Calculated properties

* PdV2O6 (space group P-1), temperature: 300: Boltzmann equation in r2SCAN+U mean lattice thermal conductivity at 300 K by the Boltzmann equation in r2SCAN+U 7.98 W/(m K), lattice thermal conductivity in r2SCAN+U at 300 K in the worst direction 5.08 W/(m K), ratio of the lattice thermal conductivity in r2SCAN+U at 300 K in the best direction to that in the worst 2.09, mean width of the phonons, as a share of their frequency, in r2SCAN+U at 300 K 1.9 %, share of the lattice thermal conductivity that is tunnelling between modes at 300 K by the Boltzmann equation in r2SCAN+U 4.46 %
* beta-LaSc3(BO3)4 (space group R32), temperature: 300: Boltzmann equation in r2SCAN+U mean lattice thermal conductivity at 300 K by the Boltzmann equation in r2SCAN+U 2.80 W/(m K), lattice thermal conductivity in r2SCAN+U at 300 K in the worst direction 2.73 W/(m K), ratio of the lattice thermal conductivity in r2SCAN+U at 300 K in the best direction to that in the worst 1.04, mean width of the phonons, as a share of their frequency, in r2SCAN+U at 300 K 2.7 %, share of the lattice thermal conductivity that is tunnelling between modes at 300 K by the Boltzmann equation in r2SCAN+U 23.58 %; vs experimental value: LaSc3(BO3)4 (phase not stated): thermal conductivity = 3.52 W/(m K) (undoped host)
* tetragonal SrMoO4, temperature: 300: Boltzmann equation in r2SCAN+U mean lattice thermal conductivity at 300 K by the Boltzmann equation in r2SCAN+U 3.69 W/(m K), lattice thermal conductivity in r2SCAN+U at 300 K in the worst direction 3.33 W/(m K), ratio of the lattice thermal conductivity in r2SCAN+U at 300 K in the best direction to that in the worst 1.16, mean width of the phonons, as a share of their frequency, in r2SCAN+U at 300 K 2.1 %, share of the lattice thermal conductivity that is tunnelling between modes at 300 K by the Boltzmann equation in r2SCAN+U 7.48 %; vs experimental value: thermal conductivity = 0.04 W/(cm K), or 4 W/(m K) (scheelite, single crystal, along a)
* Gd3CuO6 (space group P-1), temperature: 300: Boltzmann equation in r2SCAN+U (remark: without scattering by spins) mean lattice thermal conductivity at 300 K by the Boltzmann equation in r2SCAN+U 3.62 W/(m K), lattice thermal conductivity in r2SCAN+U at 300 K in the worst direction 3.02 W/(m K), ratio of the lattice thermal conductivity in r2SCAN+U at 300 K in the best direction to that in the worst 1.33
* Fe2GeO5 (space group Pnnm), temperature: 300: Boltzmann equation in r2SCAN+U (remark: without scattering by spins) mean lattice thermal conductivity at 300 K by the Boltzmann equation in r2SCAN+U 5.83 W/(m K), lattice thermal conductivity in r2SCAN+U at 300 K in the worst direction 4.17 W/(m K), ratio of the lattice thermal conductivity in r2SCAN+U at 300 K in the best direction to that in the worst 1.68
* Ti2VO4 (space group C2/m), temperature: 300: Boltzmann equation in r2SCAN+U (remark: without scattering by spins) mean lattice thermal conductivity at 300 K by the Boltzmann equation in r2SCAN+U 18.98 W/(m K), lattice thermal conductivity in r2SCAN+U at 300 K in the worst direction 13.92 W/(m K), ratio of the lattice thermal conductivity in r2SCAN+U at 300 K in the best direction to that in the worst 1.59
* CuTi2O5 (space group C2/c), temperature: 300, grain: 1: Boltzmann equation in r2SCAN+U (remark: without scattering by spins) mean lattice thermal conductivity at 300 K by the Boltzmann equation in r2SCAN+U 5.44 W/(m K), lattice thermal conductivity in its worst direction at 300 K by the Boltzmann equation in r2SCAN+U 4.76 W/(m K), ratio of the best direction's lattice thermal conductivity to the worst's at 300 K by the Boltzmann equation in r2SCAN+U 1.41, mean lattice thermal conductivity in grains of 1 nm at 300 K by the Boltzmann equation in r2SCAN+U 1.69 W/(m K)
* LiCuV2O6 (space group R3), temperature: 300: Boltzmann equation in r2SCAN+U mean lattice thermal conductivity at 300 K by the Boltzmann equation in r2SCAN+U 3.46 W/(m K), lattice thermal conductivity in its worst direction at 300 K by the Boltzmann equation in r2SCAN+U 2.34 W/(m K), ratio of the best direction's lattice thermal conductivity to the worst's at 300 K by the Boltzmann equation in r2SCAN+U 1.72, mean width of the phonons, as a share of their frequency, at 300 K by the Boltzmann equation in r2SCAN+U 5.00 %, share of the lattice thermal conductivity that is tunnelling between modes at 300 K by the Boltzmann equation in r2SCAN+U 17.00 %
* MgVO3 (space group P-1), temperature: 300, grain: 50: Boltzmann equation in r2SCAN+U (remark: without scattering by spins) mean lattice thermal conductivity at 300 K by the Boltzmann equation in r2SCAN+U 11.40 W/(m K), lattice thermal conductivity in its worst direction at 300 K by the Boltzmann equation in r2SCAN+U 10.68 W/(m K), ratio of the best direction's lattice thermal conductivity to the worst's at 300 K by the Boltzmann equation in r2SCAN+U 1.20, mean lattice thermal conductivity in r2SCAN+U at 300 K in grains of 50 nm 6.4 W/(m K)
* CrP2O7 (space group P21/c), temperature: 300: Boltzmann equation in r2SCAN+U (remark: without scattering by spins) mean lattice thermal conductivity at 300 K by the Boltzmann equation in r2SCAN+U 4.16 W/(m K)
* MgNi4O8 (space group R-3m), temperature: 300: Boltzmann equation in r2SCAN+U (remark: without scattering by spins) mean lattice thermal conductivity at 300 K by the Boltzmann equation in r2SCAN+U 31.32 W/(m K), lattice thermal conductivity in r2SCAN+U at 300 K in the worst direction 15.06 W/(m K), ratio of the lattice thermal conductivity in r2SCAN+U at 300 K in the best direction to that in the worst 2.62
* tondiite (Cu3Mg(OH)6Cl2), temperature: 300, grain: 50: Boltzmann equation in r2SCAN+U (remark: without scattering by spins) mean lattice thermal conductivity at 300 K by the Boltzmann equation in r2SCAN+U 6.36 W/(m K), lattice thermal conductivity in its worst direction at 300 K by the Boltzmann equation in r2SCAN+U 5.56 W/(m K), ratio of the best direction's lattice thermal conductivity to the worst's at 300 K by the Boltzmann equation in r2SCAN+U 1.43, mean lattice thermal conductivity in r2SCAN+U at 300 K in grains of 50 nm 3.8 W/(m K)